DFT (PBE) gives Zn3InGaO6 (R3m) (+3% uniaxial strain along [0001]) an energy relative to the unstrained cell of 5.527 meV/atom and a uniaxial stress, positive in tension of 5.164 GPa.
MACE-MPA-0 (machine-learned potential) gives Co5 Pd3 Si8 (Cm) an energy of formation of -0.53 eV per atom.
In experiments on unstrained BaTiO3 (cubic perovskite, Pm-3m), the density is 6 g/cm³ (approximate). DFT (PBE) predicts that cubic perovskite BaTiO3 (biaxially strained by +2% in the (001) plane) has a density of 5.807 g/cm³, a mean distance to the nearest neighbour of 2.184 Å, a shortest distance from Ba to its first shell of neighbours of 2.852 Å, a longest distance from Ba to its first shell of neighbours of 2.900 Å and a strain normal to the (001) plane of -1.372 %.
MACE-MPA-0 (machine-learned potential) predicts that LuGdO3 (P3m1) has a lowest optical phonon at the zone centre (negative if imaginary) of 91.15 cm⁻¹.